We ran r2SCAN meta-GGA on a Zn atom (bonded to 4 O; 2.83 Å from the defect) at interstitial H (charge -1; as a hydroxyl; nearest metals Zn at 2.5 Å, Zn at 2.7 Å, In at 2.8 Å, Zn at 2.8 Å and In at 3.1 Å) in amorphous indium zinc oxide with an atomic In:Zn ratio of 1:2 (remark: such values missed their lab check; a learned potential made the glass; it may ionize in a larger cell; metals trap two of the electrons, and in HSE06 such forms are almost never as stable as charge +1; includes a lasting rearrangement of the glass) and found that its nuclear quadrupole coupling constant C_Q of ⁶⁷Zn is -24.8 MHz and its electric-field-gradient (EFG) asymmetry η is 0.76.